DFT results

Calculations on the gas-phase ion-pair formation e⁻ + ScH(NMe2)2 → Sc(NMe2)2⁺ + H⁻ + e⁻ with PBE0-D3(BJ)//ωB97X-D3(BJ) (remark: not checked against measurements) yield a 0 K thermochemical threshold energy of 7.76 eV.

With r²SCAN molecular dynamics, we obtain for the recoil ejection of Hf from the surface of amorphous HfO2 with 6.7 OH per nm² (kick along the outward normal to the Hf atom, which has 7 Hf-O bonds to the surface and lies 4.27 Å below the highest atom, 1.19 nm² cell at 0 K, one trajectory after a recoil of 27.55 eV) (remark: a learned potential made the glass) a ΔE_pot at 79.3 fs of 13.69 eV, a ΔE_pot at 97.3 fs of 15.35 eV, a ΔE_pot at 119.8 fs of 17.45 eV, a ΔE_pot at 145.3 fs of 19.10 eV, a ΔE_pot at 172.3 fs of 20.22 eV and a ΔE_pot at 196.3 fs of 20.42 eV.

Calculations on Lu-doped wurtzite GaN with Lu on 33.3% of cation sites ((0001) epitaxial film, +2% biaxial strain, alloy modeled by one Ga32Lu16N48 SQS) with HSE06 on r²SCAN+rVV10 geometries (remark: this method missed its lab check) yield a theoretical bandgap (counting any defect levels) of 2.91 eV.

With RPBE, we obtain for an ordered alloy formed by replacing 1 out of every 16 Ru atoms with In in Ru in P63/mmc (charge-neutral Ru15In cell with P-6m2 symmetry, under [0001] uniaxial tensile stress, remaining stresses zero) (remark: not checked against measurements; earlier instabilities weren't tested; the pure host has one before its peak) an ideal tensile strength (first maximum of the true stress) of 26.8 GPa, an ε_eng at peak tensile stress of 12.5 % and a relative change in ideal tensile strength (ITS) compared with the undoped material of -32.8 %.

With HSE06-D3(BJ)//r²SCAN+rVV10, we obtain for the etch step *AlCl2 + Cl2(g) → *AlCl2-Cl + Cl (on 1 Al and 1 N), where Cl is shared with Al (Cl2 splitting its Cl-Cl bond; once the site has reacted with 2 Cl2) on bare AlN(10-10) surface (surface unit cell of 0.93 nm²) (remark: not checked against measurements) an adsorption energy before reaction (negative if bound) of -1.07 eV.

Calculations on Si-C bond scission in Si(OSiH3)2(OH)-CH3 (low-k SiCOH cluster model) by aqueous F⁻ in the presence of NH4⁺ (direct reaction with 1 M pre-associated etchant without forming an adduct, 3 extra explicit solvent waters) with PBE0-D3(BJ)/SMD//B3LYP-D4 (remark: this method missed its lab check) yield a Gibbs free energy barrier at 25 °C (largest rise from the reactants or any preceding minimum) of 179.7 kJ mol⁻¹ and a decadic logarithm of the Eyring–Polanyi rate per bond in s⁻¹ at 25 °C with the pre-formed etchant complex at 1 mol dm⁻³ of -18.7.

Calculations on an additional iridium atom in the amorphous La2O3 matrix (lowest-energy site per supercell, averaged over supercells) with r2SCAN (remark: not checked against measurements; a learned potential made the glass; charge or spin leaves the guest in some cells) yield a (1+/0) charge transition level above the VBM of 2.54 eV.

Calculations on a Zn atom (bonded to 4 O; 3.89 Å from the defect) at an O vacancy (charge 0; the missing O was bonded to 1 Ga and 3 Zn; nearest metals Zn at 1.4 Å, Ga at 1.7 Å, Zn at 2.5 Å, Zn at 2.7 Å and Zn at 2.8 Å) in a-GaZnO (Ga:Zn = 1:2) with r2SCAN (remark: such values missed their lab check; a learned potential made the glass) yield a ⁶⁷Zn quadrupolar coupling constant C_Q of -19.4 MHz and an EFG asymmetry parameter η of 0.61.

With RPBE//r²SCAN+rVV10, we obtain for the reaction S(g) → S(surface) on initially bare W(110), after adsorbing 14.2 S per nm² (0.85 nm² cell) (remark: r2SCAN+rVV10 missed its lab check; a rebuilt layer, which a real surface needn't reach) a coverage-averaged reaction energy, 0 → this coverage of -4.39 eV.

With TASK on r²SCAN geometries, we obtain for InAlP2 in space group P-4m2 doped to 1.4×10²¹ cm⁻³ with S on the P sublattice (6.25% of sites) (ordered alloy, neutral dopants in a periodic supercell, undoped r2SCAN lattice parameters, without SOC) (remark: the same calculation in HSE06 missed its lab check; the sampled k-points may miss some valleys) an electron optical effective mass of 0.462 m_e and a bare free-carrier plasmon energy of 2.01 eV.

With DD-PBE0, we obtain for F_O in amorphous In-Ga-Zn-O (In:Ga:Zn = 5:1:3) (on a fourfold-coordinated O site with Zn (1.90, 2.10 Å) and In (2.11, 2.15 Å) neighbors in the defect-free host) (remark: a learned potential made the glass; not checked against measurements; one site in one model) a Fermi level, counted upwards from the conduction band minimum, at which the ion takes two electrons and parts into a neutral O vacancy and a distant ion (charge +1) of 0.48 eV.

Calculations on the band of the Al-Cl stretch of Cl bonded to Al and Mo (the higher in wavenumber of 2 such; 2 modes per cell) at the reacting site after the step MoCl4* → MoCl3* + Cl* (earlier: MoCl5 dissociates at its bond to Cl) on clean Al(111) surface (1.1 nm² supercell) with rev-vdW-DF2 (remark: such values missed their lab check in r2SCAN+rVV10; the product may have lower forms) yield an intensity-weighted band centre (harmonic) of 424 cm⁻¹.

With PBE0-D3(BJ)/SMD//B3LYP-D4, we obtain for the aqueous-phase hydrolysis of the Si-O linkage by H3O⁺ in the Si(OH)F2-OSiH3 cluster representing SiO2 (+1 explicit H2O, [etchant] = 1 M, associative route) (remark: this method missed its lab check; with so few waters the separated reactants lie too high, so the etchant seems too reactive) a Gibbs energy change ΔG for forming the prereaction complex from the separated reactants at 25 °C of 26.5 kJ mol⁻¹, a free energy of the Si–O bond-forming transition state TS1 relative to the isolated reactants at 25 °C of 65.7 kJ mol⁻¹, a free energy of intermediate 1 (adduct) at 25 °C with respect to the separated reactants of 61.9 kJ mol⁻¹, a G_rel of the 2nd TS (H transfer, 25 °C, reference: reactants at infinite separation) of 106.3 kJ mol⁻¹, a ΔG(separated reactants → adduct Int2) at 25 °C of 86.4 kJ mol⁻¹ and a ΔG(TS3, Si–O cleavage + H transfer) vs. separated reactants at 25 °C of 85.4 kJ mol⁻¹.

With RPBE on rescaled r²SCAN geometries, we obtain for B trapped at a vacancy of C in V2AlC in P63/mmc (B next to 6 V, including the vacancy's formation, B taken from B2H6 with release of H2, removed C referred to the pure element) (remark: not checked against measurements) a solution energy without ZPE correction of 0.86 eV and a dissolution energy with r2SCAN zero-point correction of 0.56 eV.

Calculations on a Ga atom (bonded to 4 O; 3.45 Å from the defect) at an O vacancy holding one H (charge -1; as H on metal; the missing O was bonded to 2 Ga and 1 Zn; nearest metals Ga at 1.2 Å, Ga at 1.8 Å, Zn at 2.1 Å, Ga at 3.4 Å and Ga at 3.7 Å) in a-GaZnO (Ga:Zn = 1:1) with LAK on r²SCAN geometries (remark: such values missed their lab check; a learned potential made the glass; metals trap two of the electrons) yield a nuclear quadrupole coupling constant C_Q of ⁷¹Ga of 12.1 MHz.

With PBEsol, we obtain for Ge substituting for Al at the Σ3 (111)[1-10] symmetric tilt grain boundary in NiAl with the CsCl structure (solute coverage of one atom per 0.57 nm²) (remark: not checked against measurements) a min E_seg vs. substitutional solute in bulk NiAl (E_seg < 0: segregation favored) of -0.29 eV.

With r2SCAN, we obtain for vacancy-mediated migration of zinc in Ta2C in P-3m1 (substitutional on the Ta site, paired with V_Ta) (remark: not checked against measurements; activation energies built on it missed their lab check) a migration energy in the (001) plane of 3.62 eV, an upper bound on the 3D migration barrier of 5.64 eV and a peak energy of the highest impurity–vacancy exchange step, measured from the most strongly bound impurity–vacancy pair of 1.55 eV.

Calculations on the band of the Si-O stretch of OH bonded to Si (mixed with the bend of OH bonded to Si; motion of the slab's own bonds; the higher in wavenumber of 2 such; one mode per cell) at the reacting site before the step O-SiMe3* + SiH2Cl2 → O-SiH2Cl* + SiMe3Cl (earlier: SiMe3(NMe2) binds at O-H and loses NMe2 as HNMe2) on α-cristobalite SiO2(101) with 4.9 single silanols per nm² (1.6 nm² cell) with r²SCAN+rVV10 (remark: such values missed their lab check in r2SCAN+rVV10) yield a harmonic frequency ω of 952 cm⁻¹.

Calculations on a sodium substitutional on magnesium complexed with a lithium substitutional on magnesium in MgO in Fm-3m (charge 0, spin 1, about C2v symmetry, nucleus: Mg with 6 O at 2.02 to 2.14 Å, 2.14 Å from the atom with the most spin, mean of 2 alike) with DD-PBE0 on HSE06 geometries (remark: HSE06, which gave the structure, may spread the hole too far) yield a ²⁵Mg nuclear quadrupole coupling constant of 4.19 MHz and a site spin magnetisation (Voronoi-cell integration) of 0.003 electrons.

With r2SCAN, we obtain for a silver substitutional on indium in bixbyite In2O3 (6-fold O-coordinated In site, mean distance 2.19 Å, total magnetic moment 1 μB for q = +1 and 0 μB for q = 0, metastable configuration for q = +1) (remark: such values missed their lab check) a free-to-bound emission linewidth at 0 K (electron capture in charge state +1) of 0.43 eV.

With rev-vdW-DF2, we obtain for an adlayer of NH on Ir(100) (1.19 nm² cell) (remark: the surface itself rearranges; at best metastable in rev-vdW-DF2; a forced packing, past saturation) a Φ(θ = 14.3 nm⁻²) of 3.17 eV and an average Bader charge per adsorbate at a coverage of 14.3 nm⁻² of -0.57 e.

With r2SCAN, we obtain for Hf on Y's site in cubic Y2O3 in Ia-3 (on the Y site with 6 O neighbours at a mean 2.28 Å, net spin 1 μB at charge 0 and 0 μB at charge -1, in a metastable form at charge 0) (remark: such values missed their lab check) a Franck–Condon relaxation energy in charge state 0 after a vertical transition from charge state -1 of 1.16 eV, a HR factor, q = 0, starting at the q = -1 geometry of 39, an effective phonon energy ħΩ in charge state 0, along the 0/-1 configuration coordinate of 24 meV and an effective phonon energy ħΩ in charge state -1, along the 0/-1 configuration coordinate of 19 meV.

With HSE06, we obtain for Ba on Zr's site in monoclinic ZrO2 in P21/c (charge -1, spin 1/2, about C1 symmetry, nucleus: O with 3 Zr at 2.06 to 2.14 Å, 2.7 Å from the atom with the most spin) (remark: this charge is never the stable one) a ¹⁷O hyperfine coupling (Axx + Ayy + Azz)/3 of -4.95 MHz, an anisotropic part b of the ¹⁷O hyperfine interaction (A∥ = a_iso + 2b) of -3.61 MHz, a ¹⁷O quadrupolar coupling constant CQ of -0.62 MHz, an EFG asymmetry parameter η of 0.47, a site spin magnetisation (Voronoi-cell integration) of 0.020 electrons and a spin-up minus spin-down s occupation in the atom's PAW sphere of 0.001 electrons.

With HSE06-D3(BJ) on r²SCAN+rVV10 geometries, we obtain for 2L AlS with GaSe-type layers in antiparallel orientation and AbbA CbbC registry (atomic planes listed from the bottom, A/B/C for anions and a/b/c for cations) (remark: not checked against measurements; sensitive to the layer spacing, which this method didn't relax) a relative energy with respect to AbbA BaaB stacking of 2.30 meV per unit cell.

Calculations on reacted ZrCl4 (split into Cl3Zr (on Si) and Cl (on Si)) on bare Si(111) reconstructed 2×2 with adatoms and rest atoms (0.65 nm⁻² coverage) with r²SCAN on r²SCAN+rVV10 geometries (remark: the real surface's full reconstruction is left out; other products may be lower) yield an adsorbate-induced vacuum level shift relative to the adsorbate-free surface of 0.46 eV.

Calculations on a gallium vacancy complexed with a hafnium substitutional on indium in InGaZnO4 in P2/m (cations ordered, In site, first shell of 6 O with mean distance 2.19 Å, m_tot = 2 μB at q = 0 and 1 μB at q = -1) with r2SCAN (remark: one charge is never the lowest (negative U)) yield an offset ΔQ of the potential energy curve minima for charge states 0 and -1 of 1.95 amu^½ Å and a max. atomic displacement, 0/-1 of 0.12 Å.

Calculations on the dissociation of adsorbed SiHCl3 into adsorbed SiCl3 and H on the C-covered, Si-terminated Mo3Si(110) surface (8.9 C nm⁻²) (1.35 nm² surface supercell) with harmonic transition-state theory on rev-vdW-DF2 (remark: this method missed its lab check on clean surfaces' barriers; the surface itself rearranges; may include a further rebuilding of the surface; any barrier to entering the layer is left out) yield a log10 of the reactive sticking probability at 300 °C, assuming no blocking by the layer of -4.6.

With TASK on r²SCAN+rVV10 geometries, we obtain for 2H-WS2 (space group P63/mmc) with Tc replacing 4.17% of the W atoms (7.7×10²⁰ cm⁻³) (bulk layered host, neutral dopants in periodic supercell geometry, lattice held at undoped r2SCAN+rVV10 values, site sym. mm2, w/o SOC) (remark: not checked against measurements; another form is close in energy, and other methods may prefer it; other states lie between the host-like edges) a theoretical Δ(EC − EV) on doping for the host-like band edges of 0.041 eV.

With r²SCAN-D4/SMD//B3LYP-D4, we obtain for Zn-S bond oxidation in an aqueous medium with H2O2 as the oxidizing agent (ZnS represented by a Zn(OH)(H2O)2-SH cluster) (3 additional explicit water molecules, 1 M etchant, stepwise oxidation) (remark: this method missed its lab check; the change with temperature is unreliable; the metal has fewer neighbors than in many solids, so may react far more easily than its film; the metal may hold too few waters; ωB97M-V's barriers on metals are below measured ones) a common logarithm of the transition-state theory (TST) rate per bond per second in 1 molar etchant at 80 °C of 2.3.

Calculations on W_Si at the Si core of the basal-plane 30° Shockley partial dislocation in SiC in P63mc (4H polytype, Burgers vector 1/3⟨1-100⟩, line along ⟨11-20⟩, glide plane (0001), core structure: glide set, with its core atoms paired along the line, one defect per 12.3 Å of line) with dielectric-dependent r²SCAN hybrid on r²SCAN geometries (remark: the same calculation in r2SCAN missed its lab check in Si) yield a defect–dislocation binding energy for q = +1, positive for attraction of 0.88 eV.

Calculations on an adlayer of Al(CH3) on Rh(100) (1.16 nm² cell) with rev-vdW-DF2 (remark: not checked against measurements; lies above a mixture of thinner and denser layers in rev-vdW-DF2) yield an E_f per adsorbate at 3.4 nm⁻² (average, referenced to Al(s), CH4(g) and H2(g)) of -1.87 eV and an E_f per adsorbate at 5.2 nm⁻² (average, referenced to Al(s), CH4(g) and H2(g)) of -1.90 eV.

Calculations on an O atom (bonded to 2 In and 1 Zn; 2.88 Å from the defect) at an O vacancy with one H 2.2 Å away (charge -1; as H on metal; the missing O was bonded to 1 In, 1 Ga and 2 Zn; the metals nearest to the vacant site are Zn at 1.4 Å, Ga at 1.5 Å, Zn at 2.0 Å, In at 2.4 Å and Zn at 3.4 Å) in a-In–Ga–Zn–O with cation ratio In:Ga:Zn = 4:2:3 with LAK on r²SCAN geometries (remark: such values missed their lab check; a learned potential made the glass; it may ionize in a larger cell; metals trap two of the electrons, and in HSE06 such forms are almost never as stable as charge +1) yield a ¹⁷O quadrupole coupling C_Q (eQV_zz/h) of 3.99 MHz.